Within DFT-HSE06, Hf₂ZrNi₄Ge₂Si₂ (space group #71) is found to have a near-Fermi-level density of states (DOS, window half-width ≈ 0.4 eV) of 0.253 states/eV per atom.
Fe₁₃Ni (space group #38) was studied in DFT-PBEsol (remark: doubtful), where its near-Fermi-level density of states (DOS, window half-width ≈ 0.4 eV) equals 1.197 states/eV per atom, its spin polarization near EF equals 5.17 % and its highest spin moment of any atom equals 1.592 μ_B.
Zr4HfTaMo2C8 (space group C2/m) (+2% biaxial strain in the (001) plane) was studied in BEEF-vdW, where its near-Fermi-level density of states (DOS, window half-width ≈ 0.4 eV) equals 0.367 states/eV per atom.
Within DFT-r2SCAN, Ru4CoIr7 (space group C2) is found to have a near-Fermi-level density of states (DOS, window half-width ≈ 0.4 eV) of 0.942 states/eV per atom.
Hf₂TiPd₂Ni₂P₄ (space group #6) (pressurized to 8 GPa) was studied in DFT-PBEsol, where its near-Fermi-level density of states (DOS, window half-width ≈ 0.4 eV) equals 0.315 states/eV per atom.
Within PBEsol+SOC, FeNi₂B (space group #62) is found to have a near-Fermi-level density of states (DOS, window half-width ≈ 0.4 eV) of 0.797 states/eV per atom, a highest spin moment of any atom of 2.276 μ_B and a magnitude of the largest atomic orbital magnetic moment of 0.056 μ_B.
Within DFT-r2SCAN, CaTiH₅ (space group #74) is found to have a near-Fermi-level density of states (DOS, window half-width ≈ 0.4 eV) of 0.136 states/eV per atom, a spin polarization near EF of 75.78 % and a highest spin moment of any atom of 0.564 μ_B.
Within DFT-r2SCAN, Hf₃TiFe₈ (space group #160) (remark: doubtful) is found to have a near-Fermi-level density of states (DOS, window half-width ≈ 0.4 eV) of 0.507 states/eV per atom, a spin polarization near EF of -4.96 % and a highest spin moment of any atom of 2.500 μ_B.
Within DFT-PBEsol, Ti₆MnCo (space group #47) is found to have a near-Fermi-level density of states (DOS, window half-width ≈ 0.4 eV) of 1.242 states/eV per atom and a relative energy vs. I4/mmm ordering of -5.756 meV/atom.
Hf₃TiC₂Se₂ (space group #164) (at the lattice parameters of Hf₃TiC₂S₂) was studied in DFT-PBEsol, where its near-Fermi-level density of states (DOS, window half-width ≈ 0.4 eV) equals 0.192 states/eV per atom.
Within DFT-r2SCAN, La₃Ni₂Sn₇ (space group #65) (ε_[010] = -2.4%, uniaxial) is found to have a near-Fermi-level density of states (DOS, window half-width ≈ 0.4 eV) of 0.402 states/eV per atom and a uniaxial stress (tension positive) of -2.933 GPa.
ZrCoSi (space group #62) was studied in AM05, where its near-Fermi-level density of states (DOS, window half-width ≈ 0.4 eV) equals 0.713 states/eV per atom.
Ir₆Cu₃AlIn₂ (space group #12) (at the lattice parameters of Ag₆Cu₃AlIn₂) was studied in DFT-HSE06, where its near-Fermi-level density of states (DOS, window half-width ≈ 0.4 eV) equals 0.793 states/eV per atom.
Co₃Ga₂Al (space group #139) (I4/mmm ordered phase, 67% dissimilar pairs) was studied in MS-B86bl, where its near-Fermi-level density of states (DOS, window half-width ≈ 0.4 eV) equals 0.554 states/eV per atom.
Nb2W2S7Se (space group P3m1) (+1.8% shear strain between [1-100] and [0001]) was studied in rev-vdW-DF2, where its near-Fermi-level density of states (DOS, window half-width ≈ 0.4 eV) equals 0.383 states/eV per atom, its strain-induced change in total energy equals 0.216 meV/atom and its shear stress equals 0.202 GPa.
Within optB88-vdW, TaSn₂ (space group #70) is found to have a near-Fermi-level density of states (DOS, window half-width ≈ 0.4 eV) of 0.520 states/eV per atom.
CoCu₆Al₇ (space group #10) ((001) plane strained biaxially by +0.75%) was studied in DFT-HSE06 (remark: doubtful: the k-mesh, or the interpolation on it, may be too coarse), where its near-Fermi-level density of states (DOS, window half-width ≈ 0.4 eV) equals 0.186 states/eV per atom.
Within r²SCAN+rVV10, PdSnSe₄ (space group #14) is found to have a near-Fermi-level density of states (DOS, window half-width ≈ 0.4 eV) of 0.372 states/eV per atom, a Voigt–Reuss–Hill shear modulus of 12.74 GPa, a Young's modulus (Voigt–Reuss–Hill average) of 35.60 GPa, a total energy with respect to the C2/m structure of 157.7 meV/atom, a Poisson's ratio (Voigt–Reuss–Hill average) of 0.398 and a polycrystalline P-wave velocity of 3.447 km s⁻¹.
ScPtCo₂ (space group #123) (↑↓↑↓ spin order) was studied in DFT-PBEsol, where its near-Fermi-level density of states (DOS, window half-width ≈ 0.4 eV) equals 1.373 states/eV per atom, its highest spin moment of any atom equals 0.947 μ_B and its energy referenced to the solution from a parallel initial spin alignment equals 40.38 meV per Co atom.
Within rVV10, C₄N₅S₃ (space group #2) (+2% biaxial strain in (100), no Poisson relaxation) is found to have a near-Fermi-level density of states (DOS, window half-width ≈ 0.4 eV) of 0.188 states/eV per atom, a strain-induced change in total energy of 1.579 meV/atom and a mean in-plane stress σ∥ (positive = tensile) of 0.842 GPa.
Within DFT-r2SCAN, AgNi₈CuSn₂ (space group #156) is found to have a near-Fermi-level density of states (DOS, window half-width ≈ 0.4 eV) of 1.035 states/eV per atom.
Within optB88-vdW, YSc₅SiSe₃S₂ (space group #8) is found to have a near-Fermi-level density of states (DOS, window half-width ≈ 0.4 eV) of 0.471 states/eV per atom.
Ag₂Sb₂MnSe₆ (space group #15) was studied in r²SCAN+rVV10, where its near-Fermi-level density of states (DOS, window half-width ≈ 0.4 eV) equals 0.380 states/eV per atom, its spin polarization near EF equals 35.65 % and its highest spin moment of any atom equals 4.141 μ_B.
Within DFT-r2SCAN, PtRhNiAl₃ (space group #47) is found to have a near-Fermi-level density of states (DOS, window half-width ≈ 0.4 eV) of 0.366 states/eV per atom and a relative energy vs. I4/mmm ordering of 3.735 meV/atom.
Within HSE12s, Nb4Ru2NiAl9 (space group P4mm) is found to have a near-Fermi-level density of states (DOS, window half-width ≈ 0.4 eV) of 0.455 states/eV per atom.
Sb₃Ga₃N₅As (space group #156) (pressurized to 2 GPa) was studied in HSE06+D3(BJ), where its near-Fermi-level density of states (DOS, window half-width ≈ 0.4 eV) equals 0.161 states/eV per atom.
AgIn₈Bi₂ (space group #12) ((100) plane strained biaxially by -1.2%) was studied in DFT-PBEsol, where its near-Fermi-level density of states (DOS, window half-width ≈ 0.4 eV) equals 0.451 states/eV per atom and its mean in-plane stress σ∥ (positive = tensile) equals -0.450 GPa.
Ni₉BiSb₂O₃ (space group #164) (+1.2% shear deformation between [0001] and [1-100]) was studied in BEEF-vdW, where its near-Fermi-level density of states (DOS, window half-width ≈ 0.4 eV) equals 0.730 states/eV per atom.
PbSn₄HgSe₆ (space group #10) ((010) plane strained biaxially by +2%) was studied in DFT-PBEsol, where its near-Fermi-level density of states (DOS, window half-width ≈ 0.4 eV) equals 0.263 states/eV per atom, its strain-induced change in total energy equals 4.703 meV/atom and its mean in-plane stress σ∥ (positive = tensile) equals 1.385 GPa.
C₁₀H₆Br₂AgCl₄N₂ (space group #2) (pressurized to 1 GPa) was studied in rVV10 (remark: doubtful: the average over energy may be far from the value at the Fermi level itself, and can even change the other way), where its near-Fermi-level density of states (DOS, window half-width ≈ 0.4 eV) equals 0.113 states/eV per atom.
Within DFT (LDA), Sc₂Pt₈As (space group #123) is found to have a near-Fermi-level density of states (DOS, window half-width ≈ 0.4 eV) of 0.410 states/eV per atom.
Zr₄GaB (space group #124) (at the lattice parameters of Ta₄GaB) was studied in DFT-PBEsol (remark: doubtful: the average over energy may be far from the value at the Fermi level itself, and can even change the other way), where its near-Fermi-level density of states (DOS, window half-width ≈ 0.4 eV) equals 0.856 states/eV per atom.